Calculations on a freestanding 2.32 nm thick membrane with (110) surface orientation, made of ruthenium aluminide (RuAl) (No. 221) (thickness of 11 atomic planes) with RPBE on rescaled r2SCAN geometries (remark: functionals differ widely on its moments) yield a density of states at the Fermi level of 0.873 states/(eV atom).
Calculations on gaseous TiF(NMe2) (name: (dimethylamido)fluorotitanium) with binary-encounter-Bethe (BEB) theory on Hartree-Fock orbitals with an ωB97M-V threshold (remark: not checked against measurements; Hartree-Fock's electronic state may differ from DFT's) yield an electron collisional ionisation rate coefficient in a Maxwellian plasma with kT_e = 2 eV of 6.6e-16 m³/s, an electron collisional ionisation rate coefficient in a Maxwellian plasma with kT_e = 3 eV of 3.5e-15 m³/s, an electron collisional ionisation rate coefficient in a Maxwellian plasma with kT_e = 5 eV of 1.8e-14 m³/s and an electron collisional ionisation rate coefficient in a Maxwellian plasma with kT_e = 10 eV of 8.2e-14 m³/s.
Calculations on the reaction GeH4(g) → GeH3* + H* (dissociative adsorption) at the two atoms of one dimer (bare Ge and bare Ge) on 2×1 reconstruction of the clean Si(001) surface (slab model with a 2.36 nm² lateral cell) with r2SCAN+rVV10 yield a d(Ge–Ge) at the TS (bond formed) of 2.90 angstrom, a d(H–Ge) at the TS (bond formed) of 1.66 angstrom, a transition-state interatomic distance of the Ge–H bond broken in the reaction of 1.87 angstrom and a lower bound on the TS imaginary frequency of 296 cm-1.
With RPBE//rev-vdW-DF2, we obtain for cleavage of hydrogen from surface-bound SiHCl3, with SiCl3 and H both staying adsorbed, on tetragonal WSi2(112) terminated by silicon (remark: not checked against measurements) a reaction energy relative to isolated adsorbed species, without coadsorbate interactions of -1.26 eV.
With TASK on r2SCAN geometries, we obtain for Tl-substituted SiGe (F-43m, 3.12% Tl occupancy on the Si site, 7.3×10²⁰ cm⁻³) (ordered alloy supercell, periodic charge-neutral doping, pristine r2SCAN lattice constants, SOC not included) (remark: not checked against measurements) a distance of the Fermi level below the top of the valence band when as many holes are added to the undoped host's rigid bands of 0.329 eV and a rigid-band density of states at the Fermi level of the undoped host at the same hole concentration of 3.6e+21 per eV per cm³.
With hybrid DFT (HSE06), we obtain for interstitial Na in rhombohedral Sb2Te3 (R-3m) (with the pure elements as reservoirs) (remark: an unsure finite-size correction; a lower state may be missing; not checked against measurements) a formation energy ΔEf with the Fermi level at the center of the bandgap of -0.73 eV, a preferred defect charge q with the electron chemical potential at mid-gap of 1 e and a charge-state +1 formation energy (EF at the VB maximum) of -0.95 eV.
Calculations on a Ga atom (neighbours O at 1.81, 1.81, 1.86 and 1.88 Å; nearest metal Ga at 2.85 Å; 2.46 Å from the defect) at interstitial H (charge 0; as H on metal; nearest metals Zn at 2.0 Å, Ga at 2.5 Å, Zn at 2.6 Å, Ga at 2.8 Å and Ga at 3.2 Å) in amorphous InGaZnO4 with HSE06 on r2SCAN geometries (remark: a learned potential made the glass; the structure isn't a minimum in HSE06; this method's Ga and In couplings were 30 to 70% too small in two measured radicals; the isotropic part lacks core polarization; this form is never the stable one in HSE06) yield a ⁶⁹Ga Fermi-contact hyperfine constant of -48.7 MHz, a smallest-magnitude ⁶⁹Ga A-tensor principal value of -44.9 MHz, an intermediate-magnitude ⁶⁹Ga A-tensor principal component of -50.3 MHz and a principal ⁶⁹Ga HFCC (largest in magnitude) of -50.8 MHz.
With optB88-vdW//rev-vdW-DF2, we obtain for OH adlayer on Si-terminated NbSi2(10-12) (slab area 1.53 × 10⁻¹⁴ cm² per cell) (remark: not checked against measurements) an average formation energy per adsorbate with respect to H2O and H2 gases, 0.7 adsorbates/nm² of -1.30 eV, an average formation energy per adsorbate with respect to H2O and H2 gases, 2.0 adsorbates/nm² of -1.29 eV and an average formation energy per adsorbate with respect to H2O and H2 gases, 3.9 adsorbates/nm² of -1.20 eV.
Calculations on PH3 adsorbed on Si-terminated NiSi2(111) with optB88-vdW//rev-vdW-DF2 (remark: the same calculation in rev-vdW-DF2 missed its lab check) yield an energy of adsorption (negative = exothermic) of -0.38 eV.
Calculations on H2O2 adsorbed on the bare (111) facet of Ir (molecular adsorbate, areal density 0.98 nm⁻²) with r2SCAN+rVV10 (remark: this method missed its lab check; at best metastable, as a reacted form is lower in r2SCAN+rVV10) yield an adsorption energy, defined as E(adsorbate/surface) − E(surface) − E(free adsorbate) of -0.79 eV.
With harmonic transition-state theory on rev-vdW-DF2, we obtain for scission of surface-bound CHC(C)O into surface-bound CCO and CH on Cu(111) (remark: this method missed its lab check on barriers; a lower path, on which other bonds change too, may exist) a log₁₀ of the forward rate constant kf (s⁻¹) at 200 °C of 7.2, a log₁₀ of the forward rate constant kf (s⁻¹) at 300 °C of 8.3, a log₁₀ of the forward rate constant kf (s⁻¹) at 400 °C of 9.1 and a log10(k_rev/s⁻¹) at 300 °C, per site at unit coverages of 0.8.
With r2SCAN ΔSCF on r2SCAN+rVV10 geometries, we obtain for a Cl atom (in Cl2MoO2; bonded to Mo; one of 2 alike) of reacted MoO2Cl2 (turned into Cl3MoO2 (with Cl from the slab, on Si)) on Cl-terminated Si(100)-(2×1) (one Cl per dimer atom) (coverage 0.85 × 10¹⁴ cm⁻²) (remark: not checked against measurements; other products may be lower; less sure, as electrons probably drifted into a level that the hole pulls down) a Cl 2p3/2 BE shift (reference: Cl attached to Mo in MoO2Cl2 vapor) of -2.80 eV and a final-state contribution to the Cl 2p3/2 core-level shift relative to Cl bonded to Mo in gas-phase MoO2Cl2 of -2.30 eV.
With ωB97X-D3(BJ), we obtain for the product complex of the gas-phase abstraction Ru(C2H5)Cp(CO)2 + OH → Ru(CH3CH)Cp(CO)2 + H2O (total electron spin 1/2) a distance between the C and H atoms whose bond is broken in the reaction of 2.07 angstrom, a MBO of the C–H bond that breaks in the reaction of 0.11, an oxygen–hydrogen distance for the bond that the reaction forms of 0.98 angstrom and a Mayer bond order for the oxygen–hydrogen bond established in the course of the reaction of 0.95.
With r2SCAN+rVV10 on rescaled rev-vdW-DF2 geometries, we obtain for Al-terminated Al3Ti(110) with one Al atom in the surface plane replaced by Ni (remark: the same calculation in rev-vdW-DF2 missed its lab check on pure metals) a substitution energy E_sub (Ni from FM bulk Ni, Al to bulk Al) of 0.76 eV and a segregation energy ΔE_seg referenced to a like site 5.4 Å beneath the surface (negative values favour this site) of 0.15 eV.
With rev-vdW-DF2 on r2SCAN+rVV10 geometries, we obtain for the reaction Hf-O + NH3 → Hf-NH2 + H-O of one molecule with one Hf-O bond in a-HfO2 (single 3.55 Å bond chosen for low ETS, 6 O around the attacked Hf and 3 Hf around the leaving O, whose other bonds make 85°, 95° and 126° with this one) (remark: barely checked against measurements; a learned potential made the glass; other bonds change too; probably about 0.2 eV too low, to judge by coupled cluster on molecules; the search is unsure in glasses with a metal; the attacked bond doesn't fully break; counted from a lower form of the glass) an energy of the transition state with respect to the separated reactants (free molecule and glass) of 0.77 eV.
With PBEsol ΔSCF on r2SCAN geometries, we obtain for C-site F (F(C)) in 4H-silicon carbide (4H polytype, charge -1, on the C site with 4 Si at 1.88 to 1.90 Å, atom: F with 1 Si at 1.63 Å, part of the defect) (remark: such values missed their lab check, which had only other elements) a F 1s core-level binding energy shift relative to substitutional F on the C site in charge state +1 of -1.78 eV.
Calculations on interstitial H in amorphous In-Ga-Zn oxide (In:Ga:Zn = 2:1:3) (mean over sites) with HISS (remark: a learned potential made the glass; leaves out levels buried in the valence band, so may be too shallow) yield a Kohn-Sham eigenvalue of the occupied H state minus E_CBM (q = -1) of -2.56 eV.
With PBEsol ΔSCF on r2SCAN+rVV10 geometries, we obtain for a C atom (bonded to H and 2 C; one of 3 alike) of intact adsorbed Pt(MeCp)Me3 on bare, unpassivated (100) TiN (coverage 0.86 × 10¹⁴ cm⁻²) (remark: not checked against measurements; partly dissociated, with a bond stretched by over 18%) a core-level C 1s binding-energy shift (relative to C bonded to H, 2 C and Pt in gaseous Pt(MeCp)Me3, 1.43, 1.43 and 2.33 Å from its heavy neighbours, after adding the adsorbate-free surface's work function) of -2.72 eV.
Calculations on a Ga atom (bonded to 4 O; to 5 O without the defect; 3.98 Å from the defect) at an O vacancy (charge 0; the missing O was bonded to 2 In and 1 Zn; nearest metals In at 2.0 Å, Zn at 2.1 Å, In at 2.6 Å, In at 2.7 Å and Ga at 3.4 Å) in a-In–Ga–Zn–O with cation ratio In:Ga:Zn = 3:1:1 with LAK on r2SCAN geometries (remark: such values missed their lab check; a learned potential made the glass; it may ionize in a larger cell; the sign means little, as η is near 1) yield a NQCC C_Q for Ga-71 of 13.6 MHz.
Calculations on N at the coincidence interface of Mo(110) with N-terminated WC-type TaN(0001) (one solute per 1.05 nm² of interface, lattice-matched at 15:14 surface cells with a 0.4° twist, mismatch strain of 1.4% and -0.7% taken up by TaN) with RPBE (remark: the same calculation in r2SCAN missed its lab check; an idealized interface, with no sites tried inside the TaN; the fracture surfaces are metastable) yield a solute-induced change in the work of separation per solute atom in the Rice-Wang model, solute on the Mo side after fracture (negative = embrittling) of -0.68 eV.
Calculations on the gas-phase oxidative addition CoCp(CO) + CH3OH → CoH(CH3O)Cp(CO) with ωB97X-D3(BJ) yield a q_Hirshfeld(Co) in the product of 0.11 e.
With DFT (r2SCAN), we obtain for a Zn atom (bonded to 5 O; 3.81 Å from the defect) at interstitial H (charge +1; as a hydroxyl; nearest metals Zn at 2.5 Å, In at 2.6 Å, In at 2.7 Å, In at 3.1 Å and Ga at 3.2 Å) in a-In–Ga–Zn–O with cation ratio In:Ga:Zn = 5:1:6 (remark: such values missed their lab check; a learned potential made the glass) a ⁶⁷Zn NMR quadrupolar coupling parameter C_Q of -27.6 MHz and an EFG asymmetry parameter η of 0.67.
Calculations on SiH3–GeH3 + H2O (aqueous Si–Ge cleavage, SiGe cluster model) (3 additional explicit water molecules, pure water, direct pathway without an adduct) with r2SCAN-D4/SMD//B3LYP-D4 (remark: this method missed its lab check; in ωB97M-V/SMD it lies below a neighboring minimum, so is no barrier from that side) yield a free energy of the second transition state (2 hydrogen transfers) with respect to the isolated reactants at 25 °C of 71.5 kJ mol⁻¹.
With LAK on r2SCAN geometries, we obtain for an O atom (bonded to 2 In and 2 Zn; 2.93 Å from the defect) at interstitial H (charge -1; as H on metal; nearest metals In at 1.7 Å, In at 2.1 Å, In at 3.1 Å, Ga at 3.2 Å and Ga at 3.4 Å) in amorphous In-Ga-Zn oxide (In:Ga:Zn = 4:1:1) (remark: such values missed their lab check; a learned potential made the glass; usually not the lowest form at this charge) a ¹⁷O quadrupole coupling C_Q (eQV_zz/h) of 2.35 MHz.